monoclinic GaAgSr (C2/m) by r2SCAN => calculated band gap 0.00 eV